Simulation summary

r²SCAN gives BaZnPb2 (space group I4/mmm) a density of states within about 0.2 eV of the Fermi level of 0.465 states/eV per atom.
LDA gives ZrTi3Si3Ge (space group Pm) (+5.4% shear strain between [100] and [010]) a density of states within about 0.2 eV of the Fermi level of 0.408 states/eV per atom.
HSE06 predicts that rhombohedral Pd2Se3 (space group R-3m) has a density of states within about 0.2 eV of the Fermi level of 0.457 states/eV per atom.
SOGGA11 predicts that monoclinic Co3Cu2In (space group C2/m) has a density of states within about 0.2 eV of the Fermi level of 1.464 states/eV per atom, a spin polarisation near the Fermi level of -76.85 % and a largest spin moment on one atom of 1.449 μB.
BEEF-vdW predicts that tetragonal CdHgMgTe3 (space group I4mm) (at p = 1 GPa) has a density of states within about 0.2 eV of the Fermi level of 0.409 states/eV per atom.
optB88-vdW gives Ti3SbO2 (space group P-3m1) (at 9 GPa) a density of states within about 0.2 eV of the Fermi level of 0.807 states/eV per atom.
r²SCAN predicts that Lu2Cr2C3 (space group C2/m) (+0.8% biaxial strain in the (100) plane) (remark: doubtful: the average over energy may be far from the value at the Fermi level itself, and can even change the other way) has a density of states within about 0.2 eV of the Fermi level of 0.573 states/eV per atom.
PBEsol predicts that tetragonal Co4PtNi4 (space group I4/mmm) (under uniaxial strain of +2.4% in the [100] direction, other dimensions fixed) has a density of states within about 0.2 eV of the Fermi level of 0.994 states/eV per atom, a spin polarisation near the Fermi level of -63.44 %, a largest spin moment on one atom of 1.703 μB, an energy relative to the unstrained cell of 7.605 meV/atom and a uniaxial stress, positive in tension of 9.000 GPa.
r2SCAN+rVV10 predicts that rhombohedral NbSnPtTe6 (space group R3) (+1% isotropic strain within the (0001) plane) (remark: doubtful) has a density of states within about 0.2 eV of the Fermi level of 0.437 states/eV per atom.
PBEsol predicts that Ti2CoPt2CuAl2 (space group P-4m2) (+3% shear strain between [001] and [100]) (remark: not the ground state) has a density of states within about 0.2 eV of the Fermi level of 0.557 states/eV per atom, a spin polarisation near the Fermi level of -14.52 %, a largest spin moment on one atom of 1.368 μB, an energy relative to the unstrained cell of 4.183 meV/atom and a shear stress of 3.183 GPa.
HSE06 predicts that tetragonal NiPt5Cu4 (space group P4/mmm) has a density of states within about 0.2 eV of the Fermi level of 0.403 states/eV per atom, a spin polarisation near the Fermi level of -12.41 % and a largest spin moment on one atom of 1.383 μB.
SCAN gives RePt6Zn (space group P4/mmm) a density of states within about 0.2 eV of the Fermi level of 0.706 states/eV per atom.
HSE06 gives monoclinic Ge2TeSe6 (space group C2/m) a density of states within about 0.2 eV of the Fermi level of 0.070 states/eV per atom.
PBEsol predicts that tetragonal CrPt5 (space group P4/mmm) has a density of states within about 0.2 eV of the Fermi level of 1.245 states/eV per atom, a spin polarisation near the Fermi level of 4.54 % and a largest spin moment on one atom of 0.417 μB.
r2SCAN+rVV10 gives orthorhombic Nb3CrN3 (space group Immm) a density of states within about 0.2 eV of the Fermi level of 0.431 states/eV per atom, a spin polarisation near the Fermi level of 20.13 % and a largest spin moment on one atom of 1.978 μB.
PBEsol gives tetragonal Nb2VSi2 (space group P4/mbm) a density of states within about 0.2 eV of the Fermi level of 0.771 states/eV per atom.
r2SCAN+rVV10 predicts that Ni2Ge (space group P-62m) has a density of states within about 0.2 eV of the Fermi level of 0.311 states/eV per atom.
rev-vdW-DF2 predicts that trigonal SnPtS3Te (space group P3m1) (ε_[11-20] = +1.6%, uniaxial) has a density of states within about 0.2 eV of the Fermi level of 0.388 states/eV per atom, an energy relative to the unstrained cell of 1.070 meV/atom and a uniaxial stress, positive in tension of 1.203 GPa.
r²SCAN gives tetragonal Sc2HfTiRu2Co2 (space group P4mm) (+3.38% shear, axes [001] and [110]) a density of states within about 0.2 eV of the Fermi level of 0.394 states/eV per atom, a spin polarisation near the Fermi level of 38.84 %, a largest spin moment on one atom of 1.238 μB, an energy relative to the unstrained cell of 3.757 meV/atom and a shear stress of 2.344 GPa.
LDA gives monoclinic Ag2Cu3NiSn2 (space group Pm) a density of states within about 0.2 eV of the Fermi level of 0.352 states/eV per atom.
PBEsol predicts that trigonal CaMgCu2Al2 (space group P-3m1) has a density of states within about 0.2 eV of the Fermi level of 0.414 states/eV per atom.
r²SCAN predicts that hexagonal VC (space group P-6m2) has a density of states within about 0.2 eV of the Fermi level of 0.346 states/eV per atom, a mean Fermi velocity of 3.788 10⁵ m/s, a spin polarisation near the Fermi level of 10.27 %, a shear modulus (Hill average) of 160.5 GPa, a Young's modulus (Hill average) of 405.9 GPa and an elastic constant C11 of 494.1 GPa. In experiments on VC (Fm-3m), the shear modulus is 157 GPa (298 K) and the Young's modulus is 422 GPa.
LDA predicts that HfZrTiSe6 (space group Cm) (+2% uniaxial strain along [100]) has a density of states within about 0.2 eV of the Fermi level of 0.128 states/eV per atom.
r²SCAN gives Ta7Ni (space group Im-3m) (+2.25% biaxial strain in the (110) plane) a density of states within about 0.2 eV of the Fermi level of 0.992 states/eV per atom, an energy relative to the unstrained cell of 11.30 meV/atom and a mean in-plane stress, positive in tension of 4.734 GPa.
HSE06 gives hexagonal Co4PtCu (space group P-6) a density of states within about 0.2 eV of the Fermi level of 0.372 states/eV per atom, a spin polarisation near the Fermi level of -34.12 % and a largest spin moment on one atom of 2.180 μB.
r2SCAN+D3(BJ) predicts that monoclinic As2Te5 (space group C2/m) (-1% isotropic strain within the (100) plane) has a density of states within about 0.2 eV of the Fermi level of 0.072 states/eV per atom.
HISS+SOC gives fluorite-type PtSn2 a density of states within about 0.2 eV of the Fermi level of 0.269 states/eV per atom and a mean Fermi velocity of 9.526 10⁵ m/s.
M11-L gives cubic PtAg3 (space group Pm-3m) (at p = 8 GPa) (remark: doubtful: the k-mesh, or the interpolation on it, may be too coarse) a density of states within about 0.2 eV of the Fermi level of 0.226 states/eV per atom and a mean Fermi velocity of 10.50 10⁵ m/s.
HSE06 predicts that rhombohedral LaNiO3 (space group R-3c) (ε_[1-100] = +2.4%, uniaxial) has a density of states within about 0.2 eV of the Fermi level of 0.205 states/eV per atom, an energy relative to the unstrained cell of 0.226 meV/atom and a uniaxial stress, positive in tension of 2.777 GPa.
rSCAN predicts that tetragonal Nb3CuFe2 (space group P4/mmm) has a density of states within about 0.2 eV of the Fermi level of 0.832 states/eV per atom, a spin polarisation near the Fermi level of 34.65 % and a largest spin moment on one atom of 1.938 μB.
PBEsol predicts that tetragonal Zr4MoN4 (space group I4/m) (-1.5% isotropic strain within the (001) plane) has a density of states within about 0.2 eV of the Fermi level of 0.207 states/eV per atom, an energy relative to the unstrained cell of 11.75 meV/atom and a mean in-plane stress, positive in tension of -10.23 GPa.
r2SCAN+rVV10 predicts that Ca2PtNi3 (space group R-3m) has a density of states within about 0.2 eV of the Fermi level of 0.845 states/eV per atom.